compound & case & method & remark & ΔE of the conversion reaction [eV] \\
\hline
clean CuO(111) slab & reaction Cu* + ZrCl4(g) → [1 Zr in Cu's place, with 2 Cl adsorbed]* + CuCl2(g) at a top Cu atom (originally bonded to 3 O), surface unit cell of 1.39 nm² & rev-vdW-DF2//r²SCAN+rVV10 & not checked against measurements; a lower magnetic state may exist; its electronic state is in doubt; r2SCAN+rVV10 distorts this crystal's cell & -0.85 \\
clean CoO(100) slab & reaction Co* + BF3(g) → [1 B in Co's place, with 1 F adsorbed]* + CoF2(g) at a top Co atom (originally bonded to 5 O), surface unit cell of 1.42 nm² & r²SCAN+rVV10 & not checked against measurements & 2.20 \\
α-Al$_2$O$_3$ (0001), clean surface & reaction Al* + GeCl4(g) → [1 Ge in Al's place, with 1 Cl adsorbed]* + AlCl3(g) at a top Al atom (originally bonded to 3 O), surface unit cell of 1.37 nm² & r²SCAN+rVV10 & not checked against measurements & -0.37 \\